Computed values

non-crystalline TiSi2O6, one N2 molecule, guest in the most stable position of one cell, its centre 2.55 Å from the nearest atom of the empty glass, nearest guest–host pair N–Ti at 2.40 Å / rev-vdW-DF2 on r2SCAN+rVV10 geometries (remark: not checked against measurements; a learned potential made the glass) / binding energy of the dissolved species in the host (free gas as zero, negative if bound): -0.09 eV
an extra Co atom in amorphous TiSi2O6, charge -1, Fermi level at mid-gap, mean over cells' lowest sites / r2SCAN+rVV10 on r2SCAN geometries (remark: not checked against measurements; a learned potential made the glass; charge or spin leaves the guest in some cells; an electronic state is unsure) / solution energy with respect to elemental bulk Co: 3.61 eV / solution energy with a gas-phase Co atom as reference: -1.28 eV
TaSi2 (P6222), Sc on Si's site, rich limits set by the pure elements or spontaneous vacancies, ignoring other compounds / r²SCAN (remark: not checked against measurements) / Sc impurity formation energy in the Ta-rich limit, referenced to bulk Sc: 0.63 eV / Sc impurity formation energy in the Si-rich limit, referenced to bulk Sc: 1.32 eV
Ta2N (P-31m), Ge on Ta's site / PBEsol on r2SCAN geometries (remark: not checked against measurements) / solution energy of Ge relative to bulk Ge and bulk Ta: 3.17 eV
orthorhombic TiSi2 (No. 63), niobium replacing titanium (Nb_Ti), Δμi ≤ 0 and vacancy E_f ≥ 0 as the only bounds on the rich limits, no limits from other compounds / optB86b-vdW on r2SCAN geometries (remark: not checked against measurements) / Nb impurity formation energy in the Ti-rich limit, referenced to bulk Nb: 0.44 eV / Nb impurity formation energy in the Si-rich limit, referenced to bulk Nb: -1.25 eV
NbSi2 (P6222), O trapped at a vacancy of Si, O next to 1 Si, including the vacancy's formation, O taken from O2 gas, removed Si referred to the pure element / RPBE on rescaled r2SCAN geometries (remark: not checked against measurements) / E_sol (no ZPE): 0.80 eV / E_sol incl. r2SCAN ZPE: 0.83 eV
cubic Ni3Si (No. 221), bismuth replacing silicon (Bi_Si) / RPBE on r2SCAN geometries (remark: not checked against measurements) / solution energy of Bi relative to bulk Bi and bulk Si: 3.13 eV
NbN (P-6m2), Ni on N's site, rich limits set by the pure elements or spontaneous vacancies, ignoring other compounds / r²SCAN (remark: not checked against measurements) / Ni impurity formation energy in the Nb-rich limit, referenced to bulk Ni: 4.88 eV / Ni impurity formation energy in the N-rich limit, referenced to bulk Ni: 7.53 eV
excess La atom in non-crystalline Zn2SiO4, +3 charge state, Fermi level at the middle of the gap, averaged over supercells using the most stable site in each / r2SCAN+rVV10 on r2SCAN geometries (remark: not checked against measurements; a learned potential made the glass) / solution energy with respect to elemental bulk La: -7.20 eV / solution energy with a gas-phase La atom as reference: -11.41 eV
hexagonal Pd2Si (No. 189), osmium replacing palladium (Os_Pd), most favorable crystallographically distinct site, rich conditions limited only by the pure elements or spontaneous vacancies, no other intermetallics or compounds included / optB86b-vdW on r2SCAN geometries (remark: not checked against measurements) / Os impurity formation energy in the Pd-rich limit, referenced to bulk Os: 1.55 eV / Os impurity formation energy in the Si-rich limit, referenced to bulk Os: 0.54 eV
cubic AlMo3 (No. 223), ruthenium replacing aluminum (Ru_Al), Δμi ≤ 0 and vacancy E_f ≥ 0 as the only bounds on the rich limits, no limits from other compounds / r²SCAN (remark: not checked against measurements) / Ru impurity formation energy in the Mo-rich limit, referenced to bulk Ru: 0.71 eV / Ru impurity formation energy in the Al-rich limit, referenced to bulk Ru: 1.74 eV
tetragonal Al3Ru2 (No. 139), tin replacing aluminum (Sn_Al), most favorable crystallographically distinct site, rich conditions limited only by the pure elements or spontaneous vacancies, no other intermetallics or compounds included / r²SCAN (remark: not checked against measurements) / Sn impurity formation energy in the Ru-rich limit, referenced to bulk Sn: -0.11 eV / Sn impurity formation energy in the Al-rich limit, referenced to bulk Sn: 1.16 eV
trigonal W2C (No. 162), cadmium replacing tungsten (Cd_W) / r²SCAN (remark: not checked against measurements) / solution energy of Cd relative to bulk Cd and bulk W: 2.54 eV
BSG dielectric containing four boron atoms per 15 silicon atoms (represented by Si30B8O72), one N2 molecule, guest in the most stable position of one cell, its centre 3.16 Å from the nearest atom of the empty glass, nearest guest–host pair N–O at 3.08 Å / PBE0-D3(BJ) on r2SCAN+rVV10 geometries (remark: not checked against measurements; the glass is a bond-switching model) / binding energy of the dissolved species in the host (free gas as zero, negative if bound): -0.29 eV
cubic Mo3Si (No. 223), beryllium replacing molybdenum (Be_Mo), Δμi ≤ 0 and vacancy E_f ≥ 0 as the only bounds on the rich limits, no limits from other compounds / RPBE on r2SCAN geometries (remark: not checked against measurements) / Be impurity formation energy in the Mo-rich limit, referenced to bulk Be: 1.35 eV / Be impurity formation energy in the Si-rich limit, referenced to bulk Be: 0.94 eV
orthorhombic ZrSi2 (No. 63), scandium replacing zirconium (Sc_Zr), Δμi ≤ 0 and vacancy E_f ≥ 0 as the only bounds on the rich limits, no limits from other compounds / PBEsol on r2SCAN geometries (remark: not checked against measurements) / Sc impurity formation energy in the Zr-rich limit, referenced to bulk Sc: 0.16 eV / Sc impurity formation energy in the Si-rich limit, referenced to bulk Sc: -2.12 eV
hexagonal AlTi2C (No. 194), gallium replacing carbon (Ga_C) / RPBE on r2SCAN geometries (remark: not checked against measurements) / defect formation energy of dissolved Ga, carbon chemical potential from diamond, Ga from its bulk: 4.83 eV
non-crystalline GeS2, one HCl molecule, guest in the most stable position of one cell, its centre 3.38 Å from the nearest atom of the empty glass, nearest guest–host pair H–S at 2.23 Å / r2SCAN on r2SCAN+rVV10 geometries (remark: not checked against measurements; a learned potential made the glass; for the intact gas, which may also react with the glass) / binding energy of the dissolved species in the host (free gas as zero, negative if bound): -0.20 eV
interstitial Tl in p-OSG (SiCOH), CH3/Si = 2/3, +1 charge state, Fermi level at the middle of the gap, averaged over supercells using the most stable site in each / PBEsol on r2SCAN geometries (remark: not checked against measurements; the glass is a bond-switching model) / solution energy with respect to elemental bulk Tl: 0.65 eV / solution energy with a gas-phase Tl atom as reference: -1.73 eV
hexagonal AlTa2C (No. 194), interstitial nitrogen (N_i), energetically preferred site, N with 3 Al and 2 Ta neighbors, referenced to N2 gas / r²SCAN (remark: not checked against measurements) / E_sol (no ZPE): -1.60 eV / dissolution energy including zero-point vibrational energy: -1.57 eV
trigonal Nb2N (No. 162), sodium replacing niobium (Na_Nb) / RPBE on r2SCAN geometries (remark: not checked against measurements) / solution energy of Na relative to bulk Na and bulk Nb: 2.61 eV
RhSi (Pnma), interstitial I, most stable site, I taken from HI with release of H2 / r2SCAN+rVV10 on rescaled r2SCAN geometries (remark: not checked against measurements; the lowest interstitial has a host atom off its site, which may take a high barrier to reach; the small cell strains the interstitial, raising its energy) / E_sol (no ZPE): 5.88 eV / E_sol incl. r2SCAN ZPE: 5.90 eV
non-crystalline Hf2Si2O5N2, one He atom, guest in the most stable position of one cell, its centre 2.75 Å from the nearest atom of the empty glass, nearest guest–host pair He–O at 2.76 Å / rev-vdW-DF2 on r2SCAN+rVV10 geometries (remark: not checked against measurements; a learned potential made the glass) / binding energy of the dissolved species in the host (free gas as zero, negative if bound): -0.03 eV
IrAl (Pm-3m), Mg on Al's site / PBEsol on r2SCAN geometries (remark: not checked against measurements) / solution energy of Mg relative to bulk Mg and bulk Al: 0.36 eV
trigonal V2N (No. 162), hafnium replacing vanadium (Hf_V) / r²SCAN (remark: not checked against measurements) / solution energy of Hf relative to bulk Hf and bulk V: 0.37 eV
hexagonal TaN (No. 187), interstitial bromine (Br_i), ground-state configuration, Br kicks out N and occupies its site, 6 N + 6 Ta neighbours, host N off lattice sites, Br supplied by HBr with H2 evolved / RPBE on rescaled r2SCAN geometries (remark: not checked against measurements; the small cell strains the interstitial, raising its energy) / E_sol (no ZPE): 12.04 eV / E_sol incl. r2SCAN ZPE: 12.07 eV
Mo2C (Pbcn), Ir on C's site, rich limits set by the pure elements or spontaneous vacancies, ignoring other compounds / r²SCAN (remark: not checked against measurements) / Ir impurity formation energy in the Mo-rich limit, referenced to bulk Ir: 4.42 eV / Ir impurity formation energy in the C-rich limit, referenced to bulk Ir: 4.93 eV
TaC (Fm-3m), interstitial Re / optB86b-vdW on r2SCAN geometries (remark: not checked against measurements) / Re defect formation energy (reference: elemental bulk Re): 10.52 eV
OsAl (Pm-3m), Hf on Os's site / RPBE on r2SCAN geometries (remark: not checked against measurements) / solution energy of Hf relative to bulk Hf and bulk Os: 0.09 eV
hexagonal NbB2 (No. 191), antimony replacing boron (Sb_B) / optB86b-vdW on r2SCAN geometries (remark: not checked against measurements) / solution energy of Sb relative to bulk Sb and bulk B: 9.37 eV
hexagonal HfB2 (No. 191), yttrium replacing hafnium (Y_Hf) / r²SCAN (remark: not checked against measurements; may not be converged with the cell's size) / solution energy of Y relative to bulk Y and bulk Hf: 1.29 eV
cubic ZrN (No. 225), antimony replacing nitrogen (Sb_N), Δμi ≤ 0 and vacancy E_f ≥ 0 as the only bounds on the rich limits, no limits from other compounds / r²SCAN (remark: not checked against measurements) / Sb impurity formation energy in the Zr-rich limit, referenced to bulk Sb: 6.07 eV / Sb impurity formation energy in the N-rich limit, referenced to bulk Sb: 8.29 eV